r2SCAN + SOC run on K6Tl2Sb3 (space group C2/c) finished: spin-splitting energy ΔE (VB) = 0.00 meV, VB spin-splitting coefficient α = 0.00 eV Å, spin-orbit-induced spin splitting in the conduction band = 0.00 meV, spin-splitting coefficient α_CB = 0.00 eV Å
r2SCAN run on Mg3Zn4Al2 (space group C2/m) finished: principal component of the electric field gradient at the aluminum site = 2.03 ×10²¹ V/m², electric field gradient asymmetry η at the aluminum nucleus = 0.05, magnitude of the Al quadrupole coupling constant = 7.21 MHz, highest-frequency Al NQR line = 2.16 MHz